DFT results

LAK ΔSCF on r²SCAN geometries gives an In atom (neighbours O at 2.07, 2.10, 2.10, 2.16 and 2.44 Å; nearest metal In at 3.13 Å; 3.77 Å from the defect) at interstitial H (charge +1; as a hydroxyl; nearest metals Ga at 2.6 Å, Zn at 2.7 Å, In at 2.7 Å, In at 3.0 Å and In at 3.0 Å) in InGaZnO<sub>4</sub> quenched into the amorphous state at 270 K ps⁻¹ (remark: not checked against measurements; a learned potential made the glass; includes a lasting rearrangement of the glass; without the cell's charged background, about 0.2 eV higher per unit of positive charge) a ΔE<sub>B</sub>(In 3d) with respect to the pristine-film In average of 0.20 eV.